DFT results

[DFT (r2SCAN)] OsIr2B2 [I4/mmm, no. 139], (103) slab: DFT-r2SCAN adsorption energy of atomic nitrogen = -1.04 eV, DFT-r2SCAN adsorption energy of atomic oxygen = -0.69 eV, r2SCAN adsorption energy of N relative to that of O = -0.35 eV